Simulation summary

r2SCAN meta-GGA gives rhombohedral Sc2Mg12N3 (R-3m) an E_f of -0.63 eV/atom.

r2SCAN meta-GGA predicts that rhombohedral Ca7Si2Bi2 (R-3m) has an E_f of -0.76 eV/atom.

r2SCAN+U gives LiBaV2Si4O12 (P21/m) an E_f of -2.89 eV/atom.

r2SCAN+rVV10 predicts that trigonal Nb3TeIBr3Cl3 (P3m1) has an E_f of -1.19 eV/atom.

r2SCAN meta-GGA gives tetragonal Mn3P (I4mm) an E_f of -0.20 eV/atom.

r2SCAN+rVV10 predicts that cubic Ca2PtAg (Fm-3m) has an E_f of -0.61 eV/atom.

r2SCAN meta-GGA predicts that triclinic Os3GaAlSi3 (P-1) has an E_f of -0.45 eV/atom.

r2SCAN meta-GGA gives KNa2PO4 (P21/c) an E_f of -2.38 eV/atom.

r2SCAN meta-GGA predicts that rhombohedral HfZr2As2Te2 (R-3m) has an E_f of -1.16 eV/atom.

r2SCAN meta-GGA predicts that BaGe2As2 (P42mc) has an E_f of -0.62 eV/atom.

PBE0 gives monoclinic BiBO3 (P21/c) an E_f of -1.87 eV/atom.

r2SCAN meta-GGA predicts that LiMo3N4 (Pbcm) has an E_f of -0.73 eV/atom.